Computed values

| Formula | Case | Method | Remark | Isotropic HFCC for ¹³C [MHz] | Axial component b of the carbon-13 hyperfine tensor (A∥ = a + 2b) [MHz] |
|---|---|---|---|---|---|
| 4H-silicon carbide | Ru(i), 4H polytype, charge -1, spin 1/2, about C1 symmetry, nucleus: C with 3 Si at 1.76 to 1.95 Å and 1 Ru at 2.00 Å, 2.0 Å from the atom with the most spin | r²SCAN on HSE06 geometries | in a test radical the isotropic part was over 25% off the all-electron value | 56.0 | 28.8 |